First-principles data

Q: What does PET-OMat-S (machine-learned potential) give for trigonal Bi3 In1 Tl2 (space group P-3m1)?
A: The C11 is 47.12 GPa, the C12 is 37.82 GPa, the C13 is 27.62 GPa, the C33 is 42.86 GPa and the C44 is -6.31 GPa.